Calculated properties

r2SCAN+rVV10 run on Si-rich hydrogenated amorphous silicon nitride (a-SiN:H, 13 at.% H, Si52N56H16 supercell), reaction Si-Si + NH3 → Si-NH2 + H-Si of one molecule with one Si-Si bond, at one 2.37 Å bond picked as typical, with the attacked Si bonded to 2 N and 2 Si, and the leaving Si to 1 H, 2 N and 1 Si at angles of 100°, 114° and 119° to the bond, at the transition state (remark: the glass is a bond-switching model; other bonds change too; the highest of 2 saddles; a higher saddle may lie on the way) finished: net charge on the attacked Si by Bader partitioning = 1.95 e, q_Bader(leaving Si) = 1.98 e, Bader charge on the N atom of the molecule = -1.77 e, QTAIM charge of the transferred H atom = 0.07 e
r2SCAN+rVV10 run on organosilicate glass (SiCOH) with one methyl group to three Si (modelled as Si30C10O55H30), reaction Si-CH3 + CH3OH → Si-OCH3 + CH4 of one molecule with one Si-CH3 bond, at one 1.83 Å bond picked for a low transition state, with the attacked Si bonded to 3 O and 1 C, and the leaving C to 3 H and 1 Si at angles of 108°, 112° and 113° to the bond, in the product (remark: the glass is a bond-switching model) finished: net charge on the attacked Si by Bader partitioning = 3.26 e, Bader charge on the O atom of the molecule = -1.39 e
r2SCAN+rVV10 run on Si4O5N2 in the amorphous state, reaction Si-N + HBr → Si-Br + H-N of one molecule with one Si-N bond, at one 1.75 Å bond picked for a low product, with the attacked Si bonded to 2 O and 2 N, and the leaving N to 3 Si at angles of 88° and 137° to the bond, at the transition state (remark: a learned potential made the glass) finished: net charge on the attacked Si by Bader partitioning = 3.17 e, q_Bader(leaving N) = -2.16 e, Bader charge on the Br atom of the molecule = -0.54 e, QTAIM charge of the transferred H atom = 0.38 e
r2SCAN+rVV10 run on amorphous Al2SiO5, reaction Si-O + HCl → Si-Cl + H-O of one molecule with one Si-O bond, at one 1.6 Å bond picked for a low transition state, with the attacked Si bonded to 4 O, and the leaving O to 1 Si and 1 Al at an angle of 115° to the bond, before the molecule comes (remark: a learned potential made the glass) finished: net charge on the attacked Si by Bader partitioning = 3.24 e, q_Bader(leaving O) = -1.62 e